Calculated properties

- tetragonal AuH$_4$NTe$_4$W (space group I$\bar{4}$, tetragonal): rev-vdW-DF2 lowest optical phonon at the zone centre (negative if imaginary) -158.1 cm⁻¹
- orthorhombic Au$_5$Mo (space group Cmmm, orthorhombic), constrained to the MoRh$_5$ lattice: PBEsol+DMFT largest lasting moment of a d shell in the paramagnet 0.936 μB, largest instantaneous moment of a d shell 2.013 μB, mass enhancement of the quasiparticles 1.506
- monoclinic MoNbRu$_4$ (space group C2/m, monoclinic): PBEsol lowest optical phonon at the zone centre (negative if imaginary) -103.5 cm⁻¹
- hexagonal GaMo$_2$Si (space group P6$_3$/mmc, hexagonal): PBEsol+DMFT largest lasting moment of a d shell in the paramagnet 0.115 μB, largest instantaneous moment of a d shell 1.727 μB, mass enhancement of the quasiparticles 1.135
- cubic Co$_2$ScSn (space group Pm$\bar{3}$m, cubic): PBEsol energy relative to the Fm-3m order 152.9 meV/atom, shear modulus (Hill average) 73.40 GPa, Young's modulus (Hill average) 188.3 GPa, highest zone-centre vibration of the computed cell 301.6 cm⁻¹, Poisson's ratio (Hill average) 0.283, longitudinal speed of sound in a polycrystal 5.507 km/s
- rhombohedral BiCsInLi (space group R3m, rhombohedral): PET-OMAD-S (machine-learned potential) volume 35.8 Å³ per atom
- triclinic ordered Al$_2$SiSe$_{0.5}$S$_{0.5}$ (space group P1, triclinic): PBEsol formation energy -0.26 eV per atom
- monoclinic Nb$_3$Ta$_8$ (space group C2/m, monoclinic): SevenNet-l3i5 (machine-learned potential) volume 18.3 Å³ per atom